First-principles data

- SrMn2P4O14 (space group #2): r²SCAN+U per-axis rms displacement of Sr atoms from equilibrium at 298 K 0.106 Å, per-axis rms displacement of Mn atoms from equilibrium at 298 K 0.072 Å, per-axis rms displacement of P atoms from equilibrium at 298 K 0.073 Å, per-axis rms displacement of O atoms from equilibrium at 298 K 0.100 Å
- stenonite (Sr2AlCO3F5): r2SCAN per-axis rms displacement of Sr atoms from equilibrium at 298 K 0.089 Å, per-axis rms displacement of Al atoms from equilibrium at 298 K 0.081 Å, per-axis rms displacement of C atoms from equilibrium at 298 K 0.087 Å, per-axis rms displacement of O atoms from equilibrium at 298 K 0.105 Å, per-axis rms displacement of F atoms from equilibrium at 298 K 0.118 Å
- Pt3CdO6 (space group #65): r2SCAN per-axis rms displacement of Cd atoms from equilibrium at 298 K 0.074 Å, per-axis rms displacement of Pt atoms from equilibrium at 298 K 0.050 Å, per-axis rms displacement of O atoms from equilibrium at 298 K 0.067 Å
- AlCaLiN2 (space group #14): r2SCAN per-axis rms displacement of Li atoms from equilibrium at 298 K 0.098 Å, per-axis rms displacement of Ca atoms from equilibrium at 298 K 0.073 Å, per-axis rms displacement of Al atoms from equilibrium at 298 K 0.061 Å, per-axis rms displacement of N atoms from equilibrium at 298 K 0.068 Å
- InMgYS4 (space group #74): r2SCAN per-axis rms displacement of Y atoms from equilibrium at 298 K 0.101 Å, per-axis rms displacement of Mg atoms from equilibrium at 298 K 0.117 Å, per-axis rms displacement of In atoms from equilibrium at 298 K 0.098 Å, per-axis rms displacement of S atoms from equilibrium at 298 K 0.101 Å
- Be2Nd2SiO7 (space group #113): r2SCAN per-axis rms displacement of Nd atoms from equilibrium at 298 K 0.061 Å, per-axis rms displacement of Be atoms from equilibrium at 298 K 0.072 Å, per-axis rms displacement of Si atoms from equilibrium at 298 K 0.056 Å, per-axis rms displacement of O atoms from equilibrium at 298 K 0.072 Å
- LiScSe2 (space group R-3m): r2SCAN per-axis rms displacement of Li atoms from equilibrium at 298 K 0.178 Å, per-axis rms displacement of Sc atoms from equilibrium at 298 K 0.094 Å, per-axis rms displacement of Se atoms from equilibrium at 298 K 0.090 Å
- AlSr3P3 (space group #64): r²SCAN+rVV10 per-axis rms displacement of Sr atoms from equilibrium at 298 K 0.102 Å, per-axis rms displacement of Al atoms from equilibrium at 298 K 0.090 Å, per-axis rms displacement of P atoms from equilibrium at 298 K 0.098 Å
- ordered GeSe0.5S0.5 (space group #26): r²SCAN+rVV10 per-axis rms displacement of Ge atoms from equilibrium at 298 K 0.121 Å, per-axis rms displacement of Se atoms from equilibrium at 298 K 0.112 Å, per-axis rms displacement of S atoms from equilibrium at 298 K 0.116 Å
- Pd2Si (space group Pnma): r2SCAN per-axis rms displacement of Pd atoms from equilibrium at 298 K 0.083 Å, per-axis rms displacement of Si atoms from equilibrium at 298 K 0.082 Å
- C6H4HgN4S2 (space group #15): r²SCAN+rVV10 per-axis rms displacement of Hg atoms from equilibrium at 298 K 0.156 Å, per-axis rms displacement of C atoms from equilibrium at 298 K 0.166 Å, per-axis rms displacement of N atoms from equilibrium at 298 K 0.173 Å, per-axis rms displacement of H atoms from equilibrium at 298 K 0.242 Å, per-axis rms displacement of S atoms from equilibrium at 298 K 0.175 Å
- NiCaGe2 (space group #63): r2SCAN per-axis rms displacement of Ca atoms from equilibrium at 298 K 0.093 Å, per-axis rms displacement of Ni atoms from equilibrium at 298 K 0.088 Å, per-axis rms displacement of Ge atoms from equilibrium at 298 K 0.089 Å
- YSc(AsO4)2 (space group I-4m2): r2SCAN per-axis rms displacement of Y atoms from equilibrium at 298 K 0.063 Å, per-axis rms displacement of Sc atoms from equilibrium at 298 K 0.073 Å, per-axis rms displacement of As atoms from equilibrium at 298 K 0.062 Å, per-axis rms displacement of O atoms from equilibrium at 298 K 0.091 Å
- MnBaLiO3 (space group #63): r²SCAN+U per-axis rms displacement of Li atoms from equilibrium at 298 K 0.114 Å, per-axis rms displacement of Ba atoms from equilibrium at 298 K 0.096 Å, per-axis rms displacement of Mn atoms from equilibrium at 298 K 0.070 Å, per-axis rms displacement of O atoms from equilibrium at 298 K 0.102 Å
- Y2BaGe3O10 (space group #11): r2SCAN per-axis rms displacement of Ba atoms from equilibrium at 298 K 0.094 Å, per-axis rms displacement of Y atoms from equilibrium at 298 K 0.077 Å, per-axis rms displacement of Ge atoms from equilibrium at 298 K 0.075 Å, per-axis rms displacement of O atoms from equilibrium at 298 K 0.102 Å
- In2MgCu2S5 (space group #8): r2SCAN per-axis rms displacement of Cu atoms from equilibrium at 298 K 0.137 Å, per-axis rms displacement of Mg atoms from equilibrium at 298 K 0.115 Å, per-axis rms displacement of In atoms from equilibrium at 298 K 0.107 Å, per-axis rms displacement of S atoms from equilibrium at 298 K 0.104 Å